SrCa4InAl5 [P-6m2, #187] by DFT-r2SCAN => DOS(EF) 0.49 per eV per atom
VAl [Pmma] by DFT-r2SCAN => DOS(EF) 0.61 per eV per atom
La6Sn2AsSe3 [C2/m] by r2SCAN+rVV10 => DOS(EF) 0.26 per eV per atom
Co3Si [P63/mmc, #194] by DFT-r2SCAN => DOS(EF) 0.57 per eV per atom
Li15Si4 [I-43d, #220] by DFT-r2SCAN => DOS(EF) 0.33 per eV per atom
La5PdGa2 [Pbam, #55] by DFT-r2SCAN => DOS(EF) 1.02 per eV per atom
LaRhC2 [Cc, #9] by DFT-r2SCAN => DOS(EF) 0.071 per eV per atom
TaNiSe5 [Cmcm, #63] by r2SCAN+rVV10 => DOS(EF) 0.21 per eV per atom
La5Ge2Se2 [Cmce] by r2SCAN+rVV10 => DOS(EF) 0.60 per eV per atom
LaScIr2Ga2 [P-3m1] by DFT-r2SCAN => DOS(EF) 0.74 per eV per atom
YMgFe [C2/m, #12] by DFT-r2SCAN => DOS(EF) 0.70 per eV per atom
CaMg3Ni [Cmmm, #65] by DFT-r2SCAN => DOS(EF) 0.57 per eV per atom
Sc2Ru2Ga [P4/mbm] by DFT-r2SCAN => DOS(EF) 0.37 per eV per atom
Y6Sb3TeSe2 [C2/m] by r2SCAN+rVV10 => DOS(EF) 0.36 per eV per atom
NaEuCoH6 [F-43m] by DFT-r2SCAN => DOS(EF) 0.17 per eV per atom
Sc3NiIr2Sn3 [P-62m, #189] by DFT-r2SCAN => DOS(EF) 0.19 per eV per atom